AgCu2SbS4 [I-42m] by HSE06 -> calculated min. direct gap 0.71 eV
InW4O4 [R-3m] by r2SCAN -> net magnetic moment μ 0.00 μB/atom
YGe3N5 [Pna2_1] by r2SCAN -> ΔH_f -0.51 eV per atom
MnFe2 [Fd-3m], double counting: fixed, bands: r2scan, kelvin: 600 by r2SCAN+DMFT at 600 K with a fixed double counting -> magnetic-ion contribution to the states at the poorer edge of the DMFT gap (0 if there is no gap or a wide band sets it) 0.00 %, DMFT lasting moment m averaged over the Mn sites 3.52 Bohr magnetons
CoRu3 [P-3m1] by r2SCAN -> density 11.62 g/cc, energy relative to competing phases 66 meV per atom, cohesive energy 5.84 eV per atom, total DOS at the Fermi energy 0.89 per eV per atom
LiNiRhO4 [Imma] by r2SCAN+U -> net magnetic moment μ 0.00 μB/atom
Ti5V14O24 [P-3m1] by r2SCAN+U -> maximum magnetic moment on an individual atom 2.16 Bohr magnetons, net magnetization 0.00 T, ferromagnetic stabilization energy relative to the lowest competing magnetic order -228 meV per magnetic atom
NiAlGe2 [I4/mmm] by r2SCAN -> ΔH_f -0.19 eV per atom
La2CoN2 [I4/mmm], double counting: fixed, bands: pbesol, kelvin: 600 by PBEsol+DMFT at 600 K with no U on the anions and a fixed double counting -> magnetic-ion contribution to the states at the poorer edge of the DMFT gap (0 if there is no gap or a wide band sets it) 0.00 %
As4TeO13 [Imma], start: HSE06 by derived from G0W0 from HSE06 -> G₀W₀ quasiparticle gap opening relative to HSE06 1.58 eV
Sr3ZnCoO6 [R-3c] by r2SCAN+U -> calculated min. direct gap 1.74 eV
PAt3O4 [Pbcn] by r2SCAN+rVV10 -> atomic volume 24.0 Å³ per atom